DFT results

DFT (r2SCAN) run on Zn4SeS3 (P-43m), Er on Zn's site, an ordered alloy finished: Bader charge on Er for defect charge state q = +1 = 1.92 e, Bader charge on Er for defect charge state q = -1 = 1.81 e
DFT (r2SCAN) run on BN (F-43m), Er on B's site finished: Bader charge on Er for defect charge state q = 0 = 1.79 e